Ca4ZnCuO6 (C2/m); GGA-PBEsol (remark: doubtful); mean electron effective mass 1.75 electron masses